[RPBE//rev-vdW-DF2] dissociation of adsorbed Sc(CH3NC(CH3)NCH2) into adsorbed Sc and adsorbed CH3NC(CH3)NCH2 on Al/Sc-terminated Al3Sc(111) (remark: this method puts whole depositions too far uphill): ΔE_r (each adsorbed species calculated separately) = 1.03 eV
[HISS] an O vacancy with added 2 H near the interface of monoclinic HfO2(001) on amorphous SiO2, 1.5 Å into the monoclinic HfO2 from interface 1 (remark: one site in one model; shallow levels aren't counted; the passivant doesn't stay bonded at the defect; includes a wider rearrangement of the stack; its depth differs with its charge): favored charge state at E_F = E_V of monoclinic HfO2 = 4 e, stable charge with the Fermi level at the CBM of monoclinic HfO2 = -2 e
[rev-vdW-DF2] adsorbed CF2 on Ir(211): adsorbate net charge from Bader charge analysis = -0.30 e, adsorbate-induced work function change, one adsorbate per 1.09 nm² = 0.26 eV, highest adsorbate normal-mode frequency (harmonic approximation) = 1039 cm^-1
[a collision-limit estimate on CCSD(T)//PBE0-D3(BJ)] the gas-phase reaction AsMe2I → AsMe2 + I (remark: not checked against measurements): upper limit of log10 k∞ (k∞ in s⁻¹) at 200 °C = -7.8, upper limit of log10 k∞ (k∞ in s⁻¹) at 300 °C = -3.6, upper limit of log10 k∞ (k∞ in s⁻¹) at 400 °C = -0.7
[r²SCAN+rVV10] clean Si(001)-2×1, with its top layer of P, neutral P atom on Si's site, 2.36 nm² cell: mean length of the P atom's bonds to the host (in the ninth atomic layer) = 2.35 Å
[RPBE//rev-vdW-DF2] NO on Si-terminated CoSi2(111) with 2.7 Co atoms per nm² preadsorbed, supercell area of 1.12 nm² (remark: the same calculation in rev-vdW-DF2 missed its lab check on clean surfaces; the program warned about an electronic state): chemisorption or physisorption energy (negative if bound) = -2.46 eV, change in E_ads with respect to the pristine surface (positive = less strongly bound) = -1.43 eV
[r²SCAN-D4//ωB97X-D3(BJ)] gaseous CH3CO, name: acetyl radical (remark: this method's mean absolute error is over its lab check's limit): adiabatic electron affinity = 0.27 eV
[r²SCAN+rVV10] methylated amorphous SiO2 with 2.8 Si-CH3/nm² and 1.4 OH/nm² (model of SiOCH), reaction HCOOH → CH2O2(CH3)* (in which the surface's Si-C bond parts, with what it took from the surface in brackets), surface cell area 1.45 nm² (remark: one patch of a glass that a learned potential made; the slab may have a lower form): O–Si separation at the saddle point for the bond that forms = 1.80 Å, C-C separation at the saddle point (bond formed in the reaction) = 1.97 Å, Si–C separation at the saddle point for the bond that breaks = 2.06 Å, TS imaginary frequency (lower bound) = 561 cm^-1